DFT results

Within r2SCAN molecular dynamics, the recoil ejection of SiO from the surface of (10-10) surface of β-phase Si₃N₄, originally clean, then O-substituted (2 N replaced by 3 O, 6.0 per nm²) (outward-normal kick to the whole SiO group incl. shared ligands, 3 Si-O and 1 O-Si bonds to the surface, Si 2.42 Å below the highest atom, 1.32 nm² cell, 0 K, single trajectory at 29.02 eV recoil) is found to have a restoring force on SiO at 4.86 fs of 8.52 eV/Å, a restoring force on SiO at 9.9 fs of 8.38 eV/Å, a restoring force on SiO at 14.97 fs of 7.88 eV/Å, a restoring force on SiO at 21.01 fs of 7.85 eV/Å, a restoring force on SiO at 28.79 fs of 7.59 eV/Å and a restoring force on SiO at 37.04 fs of 6.37 eV/Å.

Within rev-vdW-DF2//r2SCAN+rVV10, the reaction NH3(g) → N(surface) + 3/2 H2(g) on N-adsorbed Ru(10-10) (θ = 6.5 N/nm², initially adsorbate-free surface) (0.92 nm² surface cell) (remark: r2SCAN+rVV10 missed its lab check; r2SCAN+rVV10's magnetism here may be an artefact) is found to have an average ΔE of reaction over the coverage range from zero to the present coverage of 0.16 eV.

The reaction Mg-O + HF → Mg-F + H-O of one molecule with one Mg-O bond in MgAl₂O₄ in the amorphous state (typical Mg–O bond of 2.09 Å, with 4 O around the attacked Mg and 2 Al plus 2 Mg on the leaving O, at angles of 84°, 102° and 129° to the bond, after reaction) was studied in r2SCAN+rVV10 (remark: a learned potential made the glass; other bonds change too; the molecule falls apart with no barrier), where its r(Mg_attacked–O_leaving) equals 2.88 Å, its separation between the Mg under attack and the incoming molecule's F equals 2.00 Å, its distance between the F of the molecule and the transferred H equals 3.23 Å and its separation between the departing oxygen and the hydrogen being transferred equals 0.99 Å.

An O atom (neighbours Ga at 1.82 Å (which has 4 O), Ga at 1.83 Å (4 O), Ga at 2.18 Å (5 O); 2.43 Å from the defect) at an O vacancy (charge +2; the missing O was bonded to 3 Ga; nearest metals Ga at 1.9 Å, Ga at 2.1 Å, Ga at 2.4 Å, Ga at 3.5 Å and Ga at 3.5 Å) in Ga₂O₃ in the amorphous state was studied in LAK on r2SCAN geometries (remark: such values missed their lab check; a learned potential made the glass), where its ¹⁷O quadrupole coupling constant (C_Q) equals 6.51 MHz and its quadrupolar asymmetry parameter ηQ equals 0.08.

Within DD-r2SCAN, Pd_Ga in zincblende GaP (global-minimum configuration found for each charge state) (remark: not checked against measurements) is found to have a relaxation volume of the defect with charge -2, electron chemical potential at the VBM of -0.3 Å^3, a relaxation volume at charge -2, Fermi level at the bottom of the conduction band of 5.4 Å^3, a strain derivative of the defect formation energy, dE_f/dε, for biaxial tension in the (001) plane, q = -2, EF at the VBM of 2 meV/%, a dE_f/dε for uniaxial stress ∥ [110] (ε > 0 in tension, q = -2, EF = E_VBM, min. over orientations) of -24 meV/% and a formation energy change per unit tensile strain under [110] uniaxial stress, highest value over orientations, q = -2, EF at the valence band maximum of 26 meV/%.

Within r2SCAN on r2SCAN+rVV10 geometries, a surface O atom (bonded to Si, and to Sb of the adsorbate; 0.3 Å below the adsorbate-free surface's top heavy atom) beside the adsorbed product of the step O-Sb(NMe2)2* + H → O-Sb(NMe2)* + HNMe2 (earlier: Sb(NMe2)3 binds at O-H and loses NMe2 as HNMe2) on (101)-oriented α-cristobalite SiO₂ with a single-silanol surface concentration of 4.9 × 10¹⁴ cm⁻² (coverage = 0.61/nm2) (remark: the product may have lower forms; less sure, as electrons probably drifted into a level that the hole pulls down) is found to have a Bader charge of O with the core hole (hole charge included) of -0.87 e.

Within LAK on r2SCAN geometries, an H atom (neighbours Ga at 1.60 Å (which has 3 O); nearest O at 2.49 and 2.57 Å) at an O vacancy holding one H (charge +1; as H on metal; the missing O was bonded to 2 Ga and 2 Zn; nearest metals Ga at 1.7 Å, Ga at 2.2 Å, Zn at 2.5 Å, Zn at 2.5 Å and Zn at 2.9 Å) in non-crystalline Ga-Zn oxide of metal composition Ga:Zn = 2:1 (remark: such values missed their lab check, which had only other elements; a learned potential made the glass) is found to have a C_Q(²H) of 0.066 MHz and a quadrupolar asymmetry parameter ηQ of 0.13.

Within transition-state theory on rev-vdW-DF2//r2SCAN+rVV10, the reaction O-H* + Ti(OEt)4 → O-Ti(OEt)3* + EtOH (first ligand exchange) on hydroxylated α-Al2O3(0001), with 15.3 bridging OH per nm² (1.37 nm² cell) (remark: r2SCAN+rVV10 missed its lab check on barriers; the products lie above the transition state) is found to have a decadic logarithm of the unimolecular rate constant (s⁻¹) for reaction of the adsorbed complex at 100 °C of 9.6, a decadic logarithm of the unimolecular rate constant (s⁻¹) for reaction of the adsorbed complex at 200 °C of 10.2, a decadic logarithm of the unimolecular rate constant (s⁻¹) for reaction of the adsorbed complex at 300 °C of 10.7 and a decadic logarithm of the unimolecular rate constant (s⁻¹) for reaction of the adsorbed complex at 400 °C of 11.0.

interstitial oxygen near the interface between amorphous Al₂O₃ and the underlying amorphous In₃GaZn₂O₈ (interface 2, depth 5.0 Å into a-Al₂O₃, CN(Al) = 2 and CN(O) = 1 for charge 0, CN(Al) = 3 for charge -2) was studied in HSE06 hybrid DFT (remark: one site in one model; a metastable level; its depth differs with its charge; this method missed its lab check), where its (0/-1) charge transition level above the a-In₃GaZn₂O₈ VBM equals 2.17 eV, its trap depth below the conduction band of amorphous In₃GaZn₂O₈, 0/-1 transition equals 0.09 eV, its (0/-1) charge transition level above the a-Al₂O₃ VBM equals 2.43 eV, its trap depth below the conduction band of amorphous Al₂O₃, 0/-1 transition equals 3.00 eV, its (-1/-2) charge transition level above the a-In₃GaZn₂O₈ VBM equals 0.93 eV and its trap depth below the conduction band of amorphous In₃GaZn₂O₈, -1/-2 transition equals 1.33 eV.

Ru diffusion along the Σ5 (310)[001] symmetric tilt grain boundary in fcc Ir was studied in RPBE (remark: the same calculation in r2SCAN missed its lab check), where its substitutional ruthenium energy relative to the most stable ruthenium state there equals 0.00 eV and its energy of the Ru interstitial/interstitialcy relative to the lowest-energy Ru configuration there equals 1.51 eV.

Within HSE06 on r2SCAN geometries, an In atom (bonded to 6 O; 3.76 Å from the defect) at an O vacancy with one H 3.9 Å away (charge -1; as H on metal; the missing O was bonded to 2 Ga and 1 Zn; the metals nearest to the vacant site are Ga at 1.3 Å, Ga at 2.1 Å, In at 2.1 Å, Ga at 3.3 Å and Ga at 3.4 Å) in amorphous indium gallium zinc oxide with an atomic ratio of In:Ga:Zn = 1:2:1 (remark: such values missed their lab check, which had only other elements; a learned potential made the glass; metals trap two of the electrons, and in HSE06 such forms are almost never as stable as charge +1) is found to have an indium-115 quadrupolar coupling C_Q of 235 MHz.

An N atom (bonded to 2 C and Zr, and to Mg of the surface; N-C 1.46 Å, N-Zr 2.09 Å, N-surface Mg 2.45 Å) of intact adsorbed Zr(NMe2)4 on pristine MgO(100) (coverage = 0.71/nm2) was studied in r2SCAN ΔSCF on r2SCAN+rVV10 geometries (remark: its lab check passed, but had no case like this), where its N 1s core-level binding energy (CLBE, from the surface's pre-adsorption vacuum level, aligned to one measured peak) equals 402.70 eV.

one F atom on free-standing monolayer 1H-WSe₂ lacking two Se atoms, one from each face and as near each other as possible was studied in HSE06-D3(BJ) on r2SCAN+rVV10 geometries (remark: barely checked against measurements), where its atomic binding energy at the strongest binding site (free-atom reference, exothermic positive) equals 3.81 eV, its energy relative to ½ F₂, at its deepest site equals -3.05 eV and its ΔE_trap at the deepest site (relative to a pristine-sheet adatom, negative if trapped) equals -2.55 eV.

Within r2SCAN with HSE06 band edges, Mo_Mg in MgZnO₂ (Pmc2₁) (alloy with ordered site occupancies) (remark: an unsure finite-size correction; such peaks were too low in GaN) is found to have a vertical emission energy for radiative electron capture by the +3 state of 1.59 eV.

An O atom (bonded to 3 In at 2.01 to 2.16 Å) in amorphous indium gallium zinc oxide with an atomic ratio of In:Ga:Zn = 2:3:1 (sample 8, generated by quenching, no defect introduced) was studied in r2SCAN meta-GGA (remark: such values missed their lab check; a learned potential made the glass), where its ¹⁷O quadrupole coupling constant (C_Q) equals 4.44 MHz and its quadrupolar asymmetry parameter ηQ equals 0.88.

Within r2SCAN meta-GGA, a metal with a share of the trapped electrons at an O vacancy holding one H (charge -1; with two electrons trapped on metals) in InGaZnO₄ in the amorphous state (remark: such values missed their lab check, which had only other elements; a learned potential made the glass; most sites may ionize in a larger cell; some sites aren't minima in HSE06; some sites include a lasting rearrangement of the glass; most sites are probably less stable than at charge +1) is found to have a magnitude of the ¹¹⁵In quadrupole coupling constant C_Q (e²qQ/h), mean of 4 sites bonded to 4 O and 1 H of 200 MHz and a mean abs(C_Q) of ¹¹⁵In bonded to 5 O (8 sites) of 208 MHz.